Computed values

Within r²SCAN, Al2SrGe2O8 in No. 147 (remark: doubtful) is found to have a hole effective mass mh* harmonically averaged over directions of 5.862 m_e.
Within r2SCAN+D3(BJ), Sn2SiS2Se4 in No. 156 (under 1 GPa) is found to have a V/N of 22.8 Å³/atom.
GaZn3ScS6 in No. 160 was studied in PBE0, where its calculated direct gap Eg,dir equals 1.325 eV.
Within r²SCAN, RuOs3Se8 in No. 148 is found to have a bulk modulus B of 167 GPa.
Within PET-OMat-S+D3(BJ) (machine-learned potential), AlLiC in No. 216 is found to have a polycrystalline P-wave velocity of 10.96 km/s, a vt (polycrystal) of 7.115 km/s and a θD from elastic constants of 1096 K.
LiRuO3 in No. 47 was studied in HSE, where its formation energy per atom equals -1.01 eV per atom.
MoW2NbB4 in No. 38 was studied in r²SCAN, where its cell parameter a equals 6.203 Å, its b equals 3.190 Å, its lattice parameter c equals 8.546 Å, its volumetric mass density equals 11.78 g/cm³ and its mean nearest-neighbour (NN) spacing equals 2.092 Å.
Rh2Ir2Fe in No. 8 was studied in SOGGA (remark: not the ground state), where its V/N equals 13.2 Å³/atom.
Sr4Te3 in R-3m (+1% uniaxial strain along [11-20]) was studied in GGA-PBEsol, where its calculated VBM–CBM gap equals 0.00 eV.
Tl2At3 in No. 141 was studied in PET-MAD-S 1.6 (machine-learned potential), where its elastic stiffness c44 equals 4.67 GPa, its ν (Hill average) equals 0.356, its polycrystalline P-wave velocity equals 1.928 km/s, its vt (polycrystal) equals 0.911 km/s and its θD from elastic constants equals 87.02 K.
Within r²SCAN, PbSrNa2I6 in No. 146 is found to have a hole effective mass mh* harmonically averaged over directions of 1.802 m_e.
ordered Ga0.2Al0.8As0.2Sb0.8 in No. 160 (+3% (0001) biaxial strain, out-of-plane dimension fixed) was studied in r²SCAN, where its wavenumber of the lowest-lying optical phonon at the Brillouin zone centre (negative if imaginary) equals 40.40 cm-1.
Within DD-RSH-CAM, Na2KPO3S in No. 8 (-1.5% (001) biaxial strain, out-of-plane dimension fixed) is found to have a calculated VBM–CBM gap of 7.62 eV.
Within GGA-PBEsol, BiSnAu in No. 216 (remark: doubtful) is found to have a density of states within about 0.2 eV of the Fermi energy of 0.378 states/eV per atom.
Within HSE, Sr3PdAl3Ge2 in P-62m (remark: doubtful) is found to have a density of states within about 0.2 eV of the Fermi energy of 0.366 states/eV per atom.
Within r²SCAN, AuKRbAs in No. 40 (under 3 GPa) is found to have a calculated direct gap Eg,dir of 1.214 eV.
WV2Si6 in No. 21 was studied in rSCAN, where its density of states within about 0.2 eV of the Fermi energy equals 0.421 states/eV per atom.
Within LDA, RbScTeSe in P1 (remark: doubtful: it includes the strain energy of another functional's geometry) is found to have a formation energy per atom of -1.42 eV per atom.
Within HSEsol, CoB2 in No. 194 (remark: without LO-TO splitting) is found to have a top zone-centre optical mode of 719 cm-1.
Within GFN1-xTB (tight binding), 4H-SiC (-1% isotropic strain within the (10-10) plane) is found to have an E(ε) − E(0) of 3.264 meV per atom and a mean biaxial stress (tension positive) of -4.676 GPa.
ordered Mg0.2Zn0.8O in No. 119 was studied in r²SCAN, where its hole effective mass mh* harmonically averaged over directions equals 0.780 m_e.
Sn4CuPd2 in No. 166 (under 4 GPa) was studied in PET-OMAD-S (machine-learned potential), where its wavenumber of the lowest-lying optical phonon at the Brillouin zone centre (negative if imaginary) equals 62.26 cm-1.
InGaTe2 in P4/mmm (at 1.5 GPa) was studied in AM05 (remark: doubtful), where its density of states within about 0.2 eV of the Fermi energy equals 0.442 states/eV per atom and its avg. Fermi velocity vF equals 8.045 10⁵ m/s.
Within MACE-MPA-0 (machine-learned potential), BiTa2Cs3O9 in No. 164 is found to have a formation energy per atom of -2.08 eV per atom.